Crystal; Symmetry; Case; Theory; Remark; Result
Au₂La₃; No. 127; -; r2SCAN+SOC; -; volume 29.1 Å³/atom
Cu2CoCl4; I-42m; -; DFT (LDA); doubtful: it includes the strain energy of another functional's geometry; formation energy -0.54 eV/atom
Ag₄TeS₅; No. 87; under 2.5 GPa; DFT (r2SCAN); -; "lattice constant a 8.458 Å; lattice constant c 5.258 Å; density 6.353 g/cm³; mean distance to the nearest neighbour 2.602 Å; shortest distance from Ag to its first shell of neighbours 2.598 Å; longest distance from Ag to its first shell of neighbours 2.770 Å"
Sn₂Mn₂Ba; No. 139; -; DFT (r2SCAN); -; "density of states within about 0.2 eV of the Fermi level 0.221 states/eV per atom; largest spin moment on one atom 4.259 μB"